Simulation summary

wurtzite-derived Zn₂PN₃ by DFT (r2SCAN) => bulk over shear modulus 1.87, longitudinal sound speed 7.88 km/s, transverse sound speed 4.40 km/s, mean sound speed 4.90 km/s, Debye temperature 667 K, minimum lattice thermal conductivity 1.9 W/(m K)
orthorhombic SrRh₂O₄ [Pmmn, no. 59] by DFT (r2SCAN) => mean Bader basin volume (Sr) 18.2 Å³, mean Bader basin volume (Rh) 12.2 Å³, mean Bader basin volume (O) 12.8 Å³
Pd6PtAu2 [C2/m] by DFT (r2SCAN) => net magnetic moment 0.24 μB per atom
tetragonal AgAu₄ [I4/m, no. 87] by DFT (r2SCAN) => states at Fermi level with spin-orbit coupling 0.27 per eV per atom
alpha-ThC₂ by DFT (r2SCAN) => colour CIELAB (L*) 86, colour CIELAB (a*) -6, colour CIELAB (b*) 18, colour CIELAB (C*) 19
tetragonal FePd₃Al₄ [P4/mmm, no. 123] by DFT (r2SCAN) => electrons per atom (filled shells, Fe 3d) 7.1, band centre from the Fermi level (filled shells, Fe 3d) -1.69 eV, electrons per atom (filled shells, Pd 4d) 9.4, band centre from the Fermi level (filled shells, Pd 4d) -4.14 eV, electrons per atom (filled shells, Al 3p) 2.2, band centre from the Fermi level (filled shells, Al 3p) -4.23 eV
cubic Zr₉Ir₇In₁₄ [Fm3̄m, no. 225] by DFT (r2SCAN) => elastic constant (C11) 190 GPa, elastic constant (C12) 79.3 GPa, elastic constant (C44) 50.8 GPa
trigonal Nb₃ICl₇ [P3m1, no. 156] by r²SCAN+rVV10 => mean Bader charge (Nb) 1.54 e, mean Bader charge (I) -0.26 e, mean Bader charge (Cl) -0.62 e